DFT results

a free-standing (011) film of 8 cation layers cut from antipolar orthorhombic (Pbca) ZrO2, indexed on a 10.1 × 5.3 × 5.1 Å cell, with 6 H2O taken up on each face per 74 Å² cell by one-shot HSE06 on r²SCAN+rVV10 orbitals and geometries (remark: not checked against measurements) → energy relative to the bulk monoclinic (P21/c) phase and free H2O at 0 K 33.0 meV per cation
the reaction Al(Me-amd)(CH3)* → Al(CH3)* + Me-amd* on Al/Cu-terminated θ-CuAl2(101), Me-amd: N,N'-dimethylacetamidinate by rev-vdW-DF2 (remark: this method missed its lab check) → activation barrier from the adsorbed reactant 0.45 eV
gas-phase metathesis of RhCl₃ with SiH₃N(CH₃)₂ to form Rh(N(CH₃)₂)Cl₂ and SiH₃Cl by ωB97X-D3(BJ) (remark: a ground state's spin is unsure) → Rh-N distance (new bond in the first product) 1.86 Å, Rh-N Mayer bond order (new bond in the first product) 1.03, Hirshfeld charge on the Rh in the first product 0.41 e
Pca2₁ Hf₀.₅Zr₀.₅O₂ with 6.25% Sr on cation sites, compensated by vacancies on 3.12% of O sites, (111) film biaxially strained by -2%, one Hf₁₅Zr₁₅Sr₂O₆₂ SQS, P reversal in 32 f.u., lowest path found, path unconstrained by HSE06 on r²SCAN+rVV10 geometries (remark: not checked against measurements; the path passes a structure below both polar states) → switching barrier 27.9 meV per formula unit
BN [F-43m], interstitial Fe, charge +1, 1 unpaired electron, no free-carrier scattering, 1e20 defects/cm³ by HSE06 (partly with r²SCAN force constants) + T-matrix and Boltzmann transport (remark: the same calculation in r2SCAN missed its lab check on dopants that give free carriers; the defect's scattering is probably a little low; leaves out scattering by the defect's spin or reorientation; from a small supercell, whose images affect the defect strongly; rough, as a distortion around the defect is nearly unstable) → lattice thermal conductivity at 300 K (free paths limited by boundaries to 20 nm) 48.4 W/(m K), lattice thermal conductivity at 300 K (free paths limited by boundaries to 100 nm) 93.6 W/(m K), lattice thermal conductivity at 300 K (free paths limited by boundaries to 1000 nm) 129 W/(m K)
outward diffusion of H at the TiN(100) surface, 9.8 at./nm² of adsorbed H (7 per simulation cell), weakest-bound atom migrating from the deeper (2.15–4.3 Å) to the shallower (≤ 2.15 Å) subsurface region, most stable site in each, others as surface spectators by r²SCAN+rVV10 on rescaled rev-vdW-DF2 geometries (remark: not checked against measurements) → overall barrier (without zero-point energy) 0.48 eV
tetragonal P42/nmc Hf₀.₅Zr₀.₅O₂ with Lu substituting 6.25% of the cation sites and charge-compensating vacancies on 1.56% of the O sites, epitaxially strained to the (111) plane of the polar phase at +2% biaxial strain, in its own lowest-energy orientation, single Hf₁₅Zr₁₅Lu₂O₆₃ SQS by DFT-LDA (remark: the same calculation in r2SCAN+rVV10 missed its lab check; the tetragonal cell is distorted, and is tetragonal only on average) → energy relative to the polar Pca21 film 1.8 meV per formula unit
C on Si's site near the interface of nitrided SiO2 on 4H-SiC(11-20), 0.9 Å into the 4H-SiC from interface 1, at a site bonded to 1 C + 2 N + 1 O by HSE06 hybrid DFT (remark: one site in one model; this method missed its lab check) → isotropic C-13 hyperfine coupling of the atom with the most spin (charge state -1) 307.8 MHz
wurtzite ZnO [P63mc], Ag on Zn's site next to Li on Zn's site, charge 0, spin 1, about Cs symmetry, nucleus: O with 3 Zn at 1.95 to 1.99 Å and 1 Ag at 2.12 Å, 2.12 Å from the atom with the most spin, mean of 2 alike by PBEsol on HSE06 geometries → isotropic ¹⁷O hyperfine coupling a -5.71 MHz, axial ¹⁷O hyperfine coupling b (A∥ = a + 2b) -7.79 MHz, quadrupole coupling eQVzz/h of ¹⁷O -1.16 MHz, net spin on the atom (in its Voronoi cell) 0.147 electrons
glassy InGaZnO₄, In atom (with a share of the trapped electrons; neighbours O at 2.10, 2.28 and 2.30 Å; nearest metal Zn at 2.63 Å; 2.08 Å from the defect) at an O vacancy holding one H (charge -1; as H on metal; the missing O was bonded to 2 In and 2 Zn; nearest metals Zn at 1.8 Å, Zn at 2.0 Å, In at 2.1 Å, In at 2.6 Å and Zn at 3.8 Å) by LAK ΔSCF on r²SCAN geometries (remark: not checked against measurements; a learned potential made the glass; it may ionize in a larger cell; metals trap two of the electrons, and in HSE06 such forms are almost never as stable as charge +1; without the cell's charged background, about 0.2 eV higher per unit of positive charge) → core-level In 3d binding-energy shift (relative to its element's mean in the defect-free film) -0.70 eV
BPSG (Si₂₈B₆P₄O₇₅ model, Si:B:P = 14:3:2), reaction P=O + H2 → P(H)-OH of one molecule with one P=O bond, at one 1.46 Å bond picked as typical, with the attacked P bonded to 4 O, and the double bond's O to 1 P by transition-state theory on r²SCAN+rVV10 (remark: not checked against measurements; the glass is a bond-switching model; may be several orders of magnitude too high; no tunnelling or back reaction) → log10 of the rate constant in s⁻¹ (once the molecule is beside the bond, 25 °C) -26.6, log10 of the rate per bond in s⁻¹ (in equilibrium with the gas at 1 bar, 25 °C) -30.3
CH₃CCH* → CH₂CCH* + H* on Al/Cu-terminated η2-CuAl(001) (axes b < c < a) by rev-vdW-DF2 (remark: this method missed its lab check; the barrier may be too low, as DFT didn't follow the whole path) → activation barrier from the adsorbed reactant 1.21 eV, energy of the transition state relative to the gas-phase reactant -0.73 eV
reactant complex of the gas-phase protolysis ScCp2Cl + N2H4 → Sc(NH2NH)CpCl + CpH, spin multiplicity 1 by ωB97X-D3(BJ) → Sc-C distance (bond that the reaction breaks) 2.46 Å, Sc-C Mayer bond order (bond that the reaction breaks) 1.76, H-N distance (bond that the reaction breaks) 1.02 Å, H-N Mayer bond order (bond that the reaction breaks) 0.94, Sc-N distance (bond that the reaction forms) 2.34 Å, Sc-N Mayer bond order (bond that the reaction forms) 0.46
OH-terminated β-Ga₂O₃(010) with 5.8 terminal and 5.8 bridging hydroxyls per nm², C atom (in C3H9Si; bonded to 3 H and Si; one of 3 alike) of reacted SiMe3Cl (split into C3H9Si (on O) and Cl (on Ga)), surface concentration Γ = 0.73 nm⁻² by HSE06 ΔSCF on r²SCAN+rVV10 geometries (remark: not checked against measurements; other products may be lower) → core-level C 1s binding-energy shift (relative to C bonded to 3 H and Si in gaseous SiMe3Cl) -0.72 eV
wurtzite aluminum nitride [#186], substitutional C impurity at the N site (C_N), q = +5, C relaxed into a vacancy–C_i-like complex, phonon–electron scattering omitted, n_def = 1 × 10^20 cm^-3, directional avg. by HSE06 (partly with r²SCAN force constants) + T-matrix and Boltzmann transport (remark: the same calculation in r2SCAN missed its lab check on dopants that give free carriers; the defect's scattering is probably a little low; the force constants are rough) → lattice thermal conductivity at 300 K (with only the defect's force-constant change) 95.7 W/(m K)
(001)-oriented polar orthorhombic Hf₀.₅Zr₀.₅O₂ (space group Pca2_1) between short-circuited tantalum-terminated TaN(111) electrodes, 8 cation planes thick, ordered alloy, rock-salt TaN strained to fit the film, abrupt single-domain model, polarization counted from cubic fluorite, with 1/2 O added and 1/2 H added for each outermost cation at its top interface, polarized toward the top interface by TASK on r²SCAN+rVV10 geometries (remark: the same calculation in HSE06 missed its lab check; an electrode reconstructed) → electron barrier (interface that the polarization points away from) 1.26 eV, electron barrier (interface that the polarization points toward) 1.62 eV, hole barrier (interface that the polarization points away from) 4.08 eV, hole barrier (interface that the polarization points toward) 3.72 eV